wurtzite Al0.67Sc0.33N with B on 16.7% of the cation sites ((0001) film at +1% biaxial strain, one quasi-random Al24Sc16B8N48 cell) was studied in DFT (LDA) (remark: the same calculation in r2SCAN+rVV10 missed its lab check), where its ε$_{xx}$^∞ (x ⊥ c) equals 5.79 and its ε$_{zz}$^∞ (z ∥ c) equals 5.97.
Within r²SCAN+rVV10, wurtzite Al0.67Sc0.33N with Ga on 33.3% of the cation sites (stress-free, one quasi-random Sc16Al16Ga16N48 cell) (remark: this method missed its lab check) is found to have an ε$_{xx}$^∞ (x ⊥ c) of 5.35 and an ε$_{zz}$^∞ (z ∥ c) of 5.54.
Within r²SCAN+rVV10, wurtzite Al0.75Sc0.25N with Ga on 16.7% of the cation sites (stress-free, one quasi-random Al28Sc12Ga8N48 cell) (remark: this method missed its lab check) is found to have an ε$_{xx}$^∞ (x ⊥ c) of 4.97 and an ε$_{zz}$^∞ (z ∥ c) of 5.18.
wurtzite GaN with Mg on 6.25% of the cation sites and Mo on 2.08% of the cation sites (stress-free, one quasi-random Ga44Mg3MoN48 cell) was studied in hybrid DFT (HSE06) (remark: the same calculation in r2SCAN+rVV10 missed its lab check), where its ε$_{xx}$^∞ (x ⊥ c) equals 5.20 and its ε$_{zz}$^∞ (z ∥ c) equals 5.37.